With PBEsol, we obtain for an atomically thin sheet of PbCd2Br6 (remark: doubtful: the cell and its end members may not have kept one structure) an alloy formation energy referenced to the corresponding PbBr2 and CdBr2 sheets of 7.424 meV per atom.